| formula | space group | system | method | remark | result |
|---|---|---|---|---|---|
| clean (110) surface of RuAl | - | surface Ru atom (bonded to H, 6 Al and 4 Ru, and to C of the adsorbate; 0.1 Å above the adsorbate-free surface's top heavy atom) beside intact adsorbed pyridine, adsorption density 1.00 nm⁻² | r2SCAN on r2SCAN+rVV10 geometries | - | ground-state Bader charge of Ru -1.51 e; final-state partial charge on Ru from Bader analysis, including the charge of the core hole -1.40 e |
| Al2O3 on GaN(0001) | - | O atom (bonded to 3 Al at 1.70 to 1.88 Å; 5.0 Å from the defect's centre; 5.1 Å into the amorphous Al2O3 from the interface at the Ga face (0001) of GaN) at an O vacancy (charge 0; 3.6 Å into the amorphous Al2O3 from the interface at the Ga face (0001) of GaN) in a stack | r2SCAN ΔSCF on HSE06 geometries | atoms' shifts narrowly missed their lab check; one small model of the interface; the glass has partly ordered | O 1s core-level shift relative to the same atom in the defect-free structure 0.01 eV |
| rutile tin dioxide | No. 136 | Y substituting for Sn (YSn), at chemical potentials of 0 eV (Y) and 0 eV (Sn) with respect to the elemental reference phases | r2SCAN with HSE06 band edges | not checked against measurements | energy of formation for net charge +1 with the electron chemical potential at the VBM -1.80 eV; energy of formation for net charge -1 with the electron chemical potential at the VBM -1.29 eV; defect formation energy at mid-gap -2.71 eV |
| slab model of the monoclinic Hf0.5Zr0.5O2 (110) surface (P21/c, free-standing, 8 cation layers) | - | alternating Hf and Zr planes, bare surfaces | one-shot HSE06 on r2SCAN+rVV10 orbitals and geometries | not checked against measurements | surface energy σ (mean of both faces) 1.44 J m⁻²; relative energy with the bulk monoclinic (P21/c) phase set to zero 430.2 meV per cation; ΔE_bulk of the parent phase relative to the m-phase (P21/c) 0.1 meV per cation |
| gas-phase dissociative electron attachment e⁻ + MoO2(NEt2) → MoO(NEt2)⁻ + O | - | - | B2GP-PLYP-D3(BJ)//ωB97X-D3(BJ) | not checked against measurements; spin-contaminated | thermochemical threshold at 0 K 6.16 eV |
| OH-terminated amorphous Al2O3 (7.2 OH nm⁻²) | - | reaction O-H* + Ru(EtCp)2 → O-Ru(EtCp)* + EtCpH (Ru(EtCp)2 = bis(ethylcyclopentadienyl)ruthenium) at a full inhibitor layer of acetylacetone (enol) (bound by Hacac + OH* → C5H7O2* + H2O; 3.6 per nm²), less one molecule per cell,, 1.11 nm² periodic slab model | r2SCAN+rVV10 | an unconfirmed saddle; one patch of a glass that a learned potential made; the slab has a lower form | TS bond length of the reacting H–C pair 1.12 Å; TS bond length of the reacting Ru–O pair 2.90 Å; TS bond length of the reacting O–H pair 2.06 Å; reacting ruthenium–carbon distance at the transition state, shortest of 5 2.18 Å; transition-state Ru···C separation, maximum of 5 reacting pairs 2.38 Å |
| InGaZnO4 (amorphous) | - | O atom (bonded to 2 Ga and 1 Zn; 2.56 Å from the defect) at interstitial H (charge -1; as H on metal; nearest metals Ga at 1.7 Å, Zn at 1.7 Å, Ga at 3.0 Å, In at 3.3 Å and Ga at 3.4 Å) | LAK on r2SCAN geometries | such values missed their lab check; a learned potential made the glass; the structure isn't a minimum in HSE06; usually not the lowest form at this charge | nuclear quadrupole coupling constant C_Q of ¹⁷O 4.81 MHz |
| diamond cubic Si | Fd-3m | Al on Si's site next to Au on Si's site, charge +1, spin 1/2, about Cs symmetry, nucleus: Si with 4 Si at 2.35 to 2.36 Å, 3.77 Å from the atom with the most spin | HSE06 hybrid DFT | the isotropic part lacks core polarization | smallest-magnitude principal value of the ²⁹Si hyperfine tensor -5.95 MHz; ²⁹Si A-tensor principal component of second-largest magnitude -6.14 MHz; largest-magnitude principal value of the ²⁹Si hyperfine tensor -15.8 MHz |
| the hcp Ru(0001) / about 5 Å of melt-quenched TiN / hcp Ru(0001) junction | - | the lowest in energy of 3 small samples, listed from the bottom up, close-packed rows parallel | RPBE | the same calculation in r2SCAN missed its lab check; a learned potential made the glass; the film has reacted with the leads | unrelaxed work of separation at the weakest rigid cut 3.44 J m⁻²; relaxed separation work at the cut weakest under rigid separation 2.46 J m⁻²; unrelaxed work of separation of the lower Ru/TiN interface 3.44 J m⁻²; rigid W_sep between the TiN and the upper Ru 3.97 J m⁻² |
| Ru(dmbd)(CO)3 adsorbed on Ru/Si-terminated CsCl-type RuSi(110) | - | dmbd: 2,3-dimethylbutadiene | optB88-vdW//rev-vdW-DF2 | the same calculation in rev-vdW-DF2 missed its lab check | surface binding energy of the adsorbate, Eb (negative if bound) -0.89 eV; formation energy taking Ru(s), CH4(g), H2O(g) and H2(g) as the reference states 9.97 eV |
| gas-phase reaction Si(OiPr)4 → Si(OiPr)3 + OiPr | - | - | ωB97M(2)//PBE0-D3(BJ) | not checked against measurements | DH_298 (bond dissociation enthalpy) 535.4 kJ mol⁻¹ |
| gas-phase CO⁺ formation via e⁻ + Ir(CO)3 → Ir(CO)2 + CO⁺ + 2e⁻ | - | - | B2GP-PLYP-D3(BJ)//ωB97X-D3(BJ) | not checked against measurements | thermochemical threshold at 0 K 15.54 eV |
| atomic Cl adlayer on Mo(110) | - | periodic surface cell of 1.12 square nanometres | RPBE//rev-vdW-DF2 | - | ΔEf per adsorbate at 0.9 nm^-2 vs. Cl2(g), mean -2.54 eV; ΔEf per adsorbate at 3.6 nm^-2 vs. Cl2(g), mean -2.58 eV; ΔEf per adsorbate at 5.3 nm^-2 vs. Cl2(g), mean -2.52 eV; ΔEf per adsorbate at 7.1 nm^-2 vs. Cl2(g), mean -2.41 eV; ΔEf per adsorbate at 8.0 nm^-2 vs. Cl2(g), mean -2.30 eV; ΔEf per adsorbate at 8.9 nm^-2 vs. Cl2(g), mean -2.19 eV |
| Si3N4(0001) (β phase, NH2: 6.0 nm⁻², NH: 6.0 nm⁻²) | - | N atom (in C4H12NSi; bonded to 2 C and Si; accepting an H bond from N) of the adsorbed product of the step N-H* + SiMe2(NMe2)2 → N-SiMe2(NMe2)* + HNMe2, adsorption density 0.67 nm⁻² | r2SCAN+rVV10 | the product may have lower forms | bond length d(N-C) 1.45 Å; bond length d(N-Si) 1.74 Å; H···A hydrogen-bond length (accepted from N) 2.31 Å; height along the surface normal, measured from the adsorbate-free slab's topmost heavy atom 2.3 Å |
| bare (111) face of copper | - | reaction Ru(tmm)(CO)3 → Ru(tmm)(CO)2* + CO* (Ru(tmm)(CO)3 = tricarbonyl(trimethylenemethane)ruthenium) at a full inhibitor layer of butylamine (bound by BuNH2 → C4H10N* + ½ H2; 6.1 per nm²), less one molecule per cell,, 1.48 nm² periodic slab model | rev-vdW-DF2//r2SCAN+rVV10 | not checked against measurements; an unconfirmed saddle | apparent activation energy relative to the separated reactants 2.68 eV; activation barrier from the adsorbed state 3.11 eV; ETS(inhibited) − ETS(uninhibited), each at its best site 2.74 eV |
| surface decomposition of CH2N* to HCN* + H* on the Si termination of Mo5Si3(110) | - | - | harmonic transition-state theory on rev-vdW-DF2 | this method missed its lab check on barriers; the barrier may be too low, as DFT didn't follow the whole path | log10(kf/s⁻¹) at 200 °C 2.8; log10(kf/s⁻¹) at 300 °C 4.6; log10(kf/s⁻¹) at 400 °C 5.9; common logarithm of the rate constant of the back reaction in s⁻¹ per site, at 300 °C and unit coverages 6.9 |